First-principles data

At the PBEsol on HSE06 geometries level, a Ge vacancy in zinc-blende SiGe (spin-1/2 center in the ordered alloy, -3 charge state, symmetry close to C_2v) (remark: a lower, rearranged state exists; the state is in doubt) shows a combined contribution of all germanium atoms to the net spin magnetisation of 0.40 electrons and a combined contribution of all silicon atoms to the net spin magnetisation of 0.60 electrons.
At the ωB97M(2)//PBE0-D3(BJ) level, the gas-phase reaction InH2(tBu) → InH3 + Me2C=CH2 (remark: not checked against measurements) shows a ΔH‡_298K for a single step of 151.0 kJ/mol.
According to rev-vdW-DF2//r2SCAN+rVV10, the reaction [C2H3O2]* + Ru(EtCp)(NC4H4) → EtCp* + [C2H3O2]Ru(NC4H4) (Ru(EtCp)(NC4H4) = (ethylcyclopentadienyl)(pyrrolyl)ruthenium) at a full inhibitor layer of acetic acid (bound by AcOH + OH* → C2H3O2* + H2O; 0.7 per nm²) on methylated amorphous SiO2 (a model of SiOCH), with 2.8 Si-CH3 and 1.4 OH per nm² (1.45 nm² cell) (remark: not checked against measurements; one patch of a glass that a learned potential made; the by-product is still bonded; the slab may have a lower form) has an E_rxn (isolated reactants to intermediate, byproduct retained) of 2.13 eV.
At the optB88-vdW//r2SCAN+rVV10 level, the reaction Ru(tmm)(CO)3 → Ru(tmm)(CO)2* + CO (Ru(tmm)(CO)3 = tricarbonyl(trimethylenemethane)ruthenium) at a full inhibitor layer of (dimethylamino)trimethylsilane (bound by SiMe3(NMe2) + H* → SiC3H9* + C2H7N; 3.4 per nm²), less one molecule per cell, on amorphous TiO2 with 4.1 OH per nm² (1.46 nm² cell) (remark: not checked against measurements; one patch of a glass that a learned potential made) shows a transition-state level, with the zero of energy at the separated reactants of 0.87 eV, an activation energy from the adsorbed state of 1.63 eV, an E_TS(inhibited) − E_TS(uninhibited), each at its best site of 0.14 eV, a reaction energy with the products still adsorbed, referenced to the separated reactants of 0.42 eV and a ΔE, separated reactants → separated products of 0.71 eV.
At the r2SCAN level, an O atom (bonded to 2 In and 1 Ga; 3.77 Å from the defect) at an O vacancy holding one H (charge -1; as H on metal; the missing O was bonded to 2 In and 1 Zn; nearest metals Zn at 1.8 Å, In at 2.3 Å, In at 2.3 Å, Ga at 3.2 Å and Ga at 3.7 Å) in low-density amorphous InGaZnO₄ (4.75 g/cm³) (remark: not checked against measurements; a learned potential made the glass; metals trap two of the electrons, and in HSE06 such forms are almost never as stable as charge +1; without the cell's charged background, about 0.2 eV higher per unit of positive charge; with the core hole its sign may differ) shows an initial-state contribution to the O 1s binding energy shift from the average over O atoms in the defect-free film of -0.09 eV and an initial-state oxygen 1s core-electron binding energy minus that of the same atom without the defect of -0.12 eV.
According to scalar-relativistic r2SCAN, a free pair of neutral argon and rubidium atoms (lowest-energy state found, separate α and β spatial orbitals) has a ⟨S**2⟩ at r = 0.2 Å of 0.75, a ⟨S**2⟩ at r = 0.25 Å of 0.75, a ⟨S**2⟩ at r = 0.3 Å of 0.75, a ⟨S**2⟩ at r = 0.35 Å of 0.75, a ⟨S**2⟩ at r = 0.4 Å of 0.75 and a ⟨S**2⟩ at r = 0.45 Å of 0.75.
At the ωB97M-V//ωB97X-D3(BJ) level, the gas-phase dissociation AlMeBr2⁻ → AlMeBr + Br⁻ (remark: not checked against measurements) shows a dissociation energy at 0 K of 2.01 eV.
According to r2SCAN + T-matrix and Boltzmann transport, a substitutional Ta impurity at the Hf site in monoclinic hafnium oxide (space group P2₁/c, monoclinic) (charge state +1, free-carrier scattering neglected, defect concentration 1 × 10²⁰ cm⁻³, directionally averaged) (remark: this method missed its lab check on dopants that give free carriers; the defect's scattering is probably a little low; the change in the bonds probably reaches beyond the atoms calculated; the host's anharmonic force constants fit less well than usual) has a suppression of the phonon thermal conductivity at room temperature of 1.9 % and an excess thermal resistivity at room temperature of 1.5 m K/kW.